DFT results

formula & space group & system & theory & remark & e²qQ/h for ⁶⁹Ga [MHz] & atomic spin population (Voronoi partitioning) [electrons] \\
\hline
β-gallium sesquioxide & - & Ni-on-Ga substitution, charge 0, spin 1/2, on the Ga site with 6 O at a mean 2.00 Å, about C1 symmetry, nucleus: Ga with 6 O at 1.90 to 2.12 Å, 3.04 Å from the atom with the most spin & r2SCAN on HSE06 geometries & - & 13.2 & 0.001 \\
GaN (gallium mononitride) & - & Fe interstitial, charge +3, spin 5/2, about C3v symmetry, nucleus: Ga with 4 N at 1.93 to 2.02 Å, 4.21 Å from the atom with the most spin, mean of 3 alike & DD-PBE0 on HSE06 geometries & - & 22.9 & 0.006 \\
InGaZnO4 (indium gallium zinc oxide) & P2/m, monoclinic & Si-on-Ga substitution adjacent to a vacancy on the Ga sublattice, Ga and Zn ordered in rows, charge -1, spin 1/2, about C1 symmetry, nucleus: Ga with 5 O at 1.85 to 2.20 Å, 1.89 Å from the atom with the most spin & PBEsol on HSE06 geometries & this charge is never the stable one & -12.9 & -0.006 \\